First-principles data

Formula & Symmetry & Theory & Computed widest gap near the Fermi level [eV] & Computed gap between filled and empty levels [eV] \\
\hline
PbCd$_{2}$Te$_{3}$ & No. 31 & DD-RSH-CAM+SOC & 1.555 & 1.555 \\